HfO2 (Pbcn, SG 60) with neodymium at 6.25% of cation sites, charge neutrality being kept by oxygen vacancies at 1.56% of oxygen sites, clamped to the polar phase's (001) plane at -2% biaxial strain, in its own lowest orientation, one quasi-random Hf30Nd2O63 cell by r2SCAN (remark: not checked against measurements; 4f levels left out) -> calculated bandgap (counting any defect levels) 3.82 eV
gaseous Co(acac)(C2H4), name: (acetylacetonato)(ethylene)cobalt by binary-encounter-Bethe (BEB) theory on Hartree-Fock orbitals with an ωB97M-V threshold (remark: not checked against measurements) -> total electron-impact ionization cross section at 50 eV 18.8 Å², total electron-impact ionization cross section at 70 eV 20.8 Å², total electron-impact ionization cross section at 100 eV 21.1 Å², total electron-impact ionization cross section at 200 eV 17.9 Å², total electron-impact ionization cross section at 500 eV 11.2 Å², total electron-impact ionization cross section at 1000 eV 6.94 Å²
the aqueous cleavage of the Al-N bond of Al(NH2)2(NH3)-NHAl(NH2)2(NH3) (a cluster model of AlN) by water, 3 further explicit waters, in pure water, hydrolysis by B3LYP-D4/C-PCM (remark: this method missed its lab check; the metal has fewer neighbors than in many solids, so may react far more easily than its film; the metal may hold too few waters; ωB97M-V's barriers on metals are below measured ones; forms with a further bridge, which can be much lower, were left out) -> ΔG at 25 °C from the lower to the upper of the two points defining the ωB97M-V barrier 32.0 kJ mol⁻¹
a-In–Ga–Zn–O with cation ratio In:Ga:Zn = 2:3:1, O atom (bonded to 1 In, 1 Ga and 1 Zn at 1.83 to 2.09 Å), defect-free, quenched sample 6 by r²SCAN with semicore states (remark: such values missed their lab check; a learned potential made the glass) -> nuclear quadrupole coupling constant C_Q of ¹⁷O 4.48 MHz
diffusion of the Si self-interstitial along the coincidence interface of tetragonal MoSi2(110) with Ti-terminated TiN(111), matched at 4:9 surface cells, rotated by 0.1°, TiN strained by 0.9% and 0.6% by RPBE (remark: the same calculation in r2SCAN missed its lab check; an idealized interface) -> defect segregation energy with respect to bulk MoSi2 (negative = bound) -1.70 eV
β-Ga2O3 (010) surface without adsorbates, O atom (in CHO2; bonded to C, and to Ga of the surface; one of 2 alike) of reacted HCOOH (split into CHO2 (on Ga) and H (on O)), coverage 0.73 per nm² by r²SCAN ΔSCF on r²SCAN+rVV10 geometries (remark: not checked against measurements; the surface is metastable, as it has a lower form; other products may be lower) -> O 1s BE shift (reference: O attached to C in HCOOH vapor) 0.02 eV, initial-state component of the O 1s binding energy shift with respect to O bound to C in gaseous HCOOH 1.86 eV, O 1s BE shift due to final-state effects, referenced to O bound to C in HCOOH vapor -1.84 eV
bare Al(111) surface, ordered monolayer of the carboxylic acid C11H5F17O2 (R-COOH → RCOO* + ½ H2, R = 1H,1H,2H,2H-perfluorodecyl), 2.9 molecules per nm², 1 per cell by rev-vdW-DF2 -> n(gauche) for the tail bonds 0 per cell, mean molecule–substrate bond count 2 per molecule, average O–Al bond length (molecule–surface) 1.92 Å
4H-SiC [P63mc], F on C's site next to Ti on Si's site, 4H polytype, charge +3, on the C site with 4 Si at 1.88 to 1.90 Å and the Si site with 4 C at 1.88 to 1.89 Å, atom: F with 3 Si at 1.92 to 2.36 Å and 1 Ti at 2.02 Å, part of the defect by HSE06 ΔSCF on r²SCAN geometries (remark: such values missed their lab check, which had only other elements) -> F 1s BE shift referenced to the fluorine-on-carbon defect with charge +1 1.52 eV
Al-decorated coherent Rh(111)/Ru(0001) interface, one solute atom per 0.75 nm², matched at 1:1 surface cells, rotated by 0°, Ru strained by -0.6% and -0.6% by r2SCAN (remark: not checked against measurements; an idealized interface, with no sites tried inside the Ru; the host has moments that may be an artifact; the conductor would break within itself first) -> surface segregation energy of the solute at the Ru fracture surface relative to a substitutional site in bulk Rh (negative = favorable) 1.34 eV
GaP:C (F-43m, [C] = 1.5×10²¹ cm⁻³, 6.25% of the P sublattice), periodic array of neutral dopants, at the undoped r2SCAN lattice, no spin-orbit coupling by r2SCAN (remark: the same calculation in HSE06 missed its lab check) -> calculated Δ(E_C − E_V) of the pristine host with the same density p of jellium-compensated holes 0.047 eV, m*_opt (undoped host + jellium, same hole concentration) 0.488 mₑ, ħω_p (unscreened, undoped host with jellium background, equal hole density) 2.09 eV
excess Co atom in non-crystalline ZrSiO4, charge 0, mean over cells by PBEsol on r²SCAN geometries (remark: not checked against measurements; a learned potential made the glass; an electronic state is unsure; charge or spin leaves the guest in some cells) -> migration barrier over 10 Å from the lowest-energy site 1.91 eV
layer of F adatoms on Sc-terminated ScSi(010), axes c < a < b, 5.2 F atoms/nm² by rev-vdW-DF2 (remark: this method missed its lab check on pure metals) -> per-F average adsorption energy relative to gaseous HF minus one-half gaseous H2, negative if exothermic -2.16 eV
gas-phase reaction ReF6 + H2O2 → Re(OOH)F5 + HF by r²SCAN-D4//ωB97X-D3(BJ) (remark: the same calculation in ωB97M-V missed its lab check on transition metals' reaction enthalpies; strong spin-orbit coupling is left out) -> heat of reaction ΔH at 298 K -36.0 kJ mol⁻¹
rhombohedral perovskite AlLaO3, Ti_Al center, net spin 0 μB at charge +1 and 1 μB at charge 0 by DD-r²SCAN (remark: from an extrapolated curve; such barriers missed their lab check, and real ones can be far lower) -> classical barrier to electron trapping by the defect in charge state +1, from configuration-coordinate curves 0.14 eV
CH3CH2I* → C2H5* + I* on Ir(111) precovered with 4.8 I/nm², 1.03 nm² cell by harmonic transition-state theory on RPBE//rev-vdW-DF2 (remark: further bonds break past the saddle; the reactant is unbound in this method, so this means little) -> log10 k_f(200 °C) in s⁻¹ 7.0, log10 k_f(300 °C) in s⁻¹ 8.0, log10 k_f(400 °C) in s⁻¹ 8.7
W on Ga's site near the interface of amorphous Al2O3 on β-Ga2O3(-201), 0.3 Å into the β-Ga2O3 from interface 1 by TASK (remark: one site in one model) -> ε(+3/+2) − E_VBM(β-Ga2O3) 2.01 eV, ε(+2/+1) − E_VBM(β-Ga2O3) 3.02 eV
bare Co(0001), C atom (in CH3Al; bonded to 3 H and Al) of reacted AlHMe2 (split into CH3Al (on Co), H (on Co) and CH3 (on Co)), coverage 1.19 per nm² by r²SCAN ΔSCF on r²SCAN+rVV10 geometries (remark: not checked against measurements; other products may be lower; the hole is probably overscreened in this small cell) -> core-level C 1s binding-energy shift (relative to C bonded to 3 H and Al in gaseous AlHMe2, after adding the adsorbate-free surface's work function) -0.97 eV, final-state (screening) part of the C 1s shift (relative to C bonded to 3 H and Al in gaseous AlHMe2, after adding the adsorbate-free surface's work function) -2.07 eV
oxygen vacancy near the interface of silicon (001) with Si2N2O, 1.8 Å into the amorphous Si2N2O from interface 2, at a site bonded to 2 Si by HISS (remark: one site in one model; the defect moves or rebonds away from this site; its rebonding leaves an atom further out short of a bond; the same calculation in HSE06 missed its lab check) -> ε(+1/0) − E_VBM, Si 0.95 eV
MoCl4 adsorbed on Mo(321) precovered with 10.8 O per nm², 1.11 nm² cell by RPBE//rev-vdW-DF2 (remark: the same calculation in rev-vdW-DF2 missed its lab check on clean surfaces; the layer rearranges into a higher form than its reference, and a lower one may exist; it may split as it lands; an adsorbed state may be short-lived) -> ΔE_ads relative to the clean surface (positive = weaker adsorption) 2.56 eV
the reaction Ni(tmeda)Cl2* + Al(CH3)2* → Ni(tmeda)Cl* + Al(CH3)2Cl* on Al-terminated Ni2Al3(10-11), tmeda: tetramethylethylenediamine by harmonic transition-state theory on r²SCAN+rVV10//rev-vdW-DF2 (remark: the same calculation in rev-vdW-DF2 missed its lab check on barriers; a lower path, on which other bonds change too, may exist; a much lower path may exist) -> log10 of the forward rate constant in s⁻¹ at 200 °C, per site at unit coverages -2.6, log10 of the forward rate constant in s⁻¹ at 300 °C, per site at unit coverages 0.1, log10 of the forward rate constant in s⁻¹ at 400 °C, per site at unit coverages 2.1, base-10 logarithm of the per-site reverse rate constant in s⁻¹ at 300 °C and unit coverages -3.7
clean Ru(0001) surface, band of the scissor of CH2 bonded to C and Zn (one mode per cell) at the reacting site after the step ZnEt2 → ZnEt* + Et*, 1.0 nm² cell by rev-vdW-DF2 (remark: not checked against measurements; the product may have lower forms) -> IR intensity per cell with the field normal to the surface 0.2 km/mol
CoSi2 [#225], randomly placed interstitial C atoms, 2.9 per 100 lattice sites, begun near sites of Co, with those atoms pushed between the sites instead, atoms at rest, averaged over directions by LDA + Kubo-Greenwood on PBEsol geometries (remark: not checked against measurements) -> ρ_res 90.1 uOhm cm, residual resistivity per unit defect concentration 31 μΩ cm per % of sites
borosilicate glass (Si30B8O72 model, Si:B = 15:4), one NH3 molecule, at one cell's lowest site, centred 2.09 Å from the nearest atom of the undisturbed glass, closest contact N to B 1.65 Å, at rest by r²SCAN+rVV10 (remark: the glass is a bond-switching model) -> highest harmonic vibrational wavenumber of the guest in the rigid glass 3510 cm-1, rigid-host harmonic frequency ω of guest mode 2 (in descending order of frequency) 3460 cm-1, harmonic vibrational frequency of the guest's 3rd highest mode with the glass atoms frozen 3360 cm-1, 4th highest harmonic frequency of the guest (host atoms fixed) 1640 cm-1, 5th highest harmonic frequency of the guest (host atoms fixed) 1630 cm-1, 6th highest harmonic frequency of the guest (host atoms fixed) 1370 cm-1
reactant complex of the gas-phase ligand exchange Zr(N(CH3)2)4 + SiH2Cl2 → Zr(N(CH3)2)3Cl + SiH2ClN(CH3)2, singlet by ωB97X-D3(BJ) -> d(Zr–N) for the bond broken by the reaction 2.36 Å, Mayer bond order of the Zr–N bond broken in the reaction 0.33, d(Si–Cl) for the bond broken by the reaction 2.10 Å, Mayer bond order of the Si–Cl bond broken in the reaction 1.01, Zr–Cl distance (bond formed in the reaction) 3.01 Å, Mayer bond order for the zirconium–chlorine bond established in the course of the reaction 0.27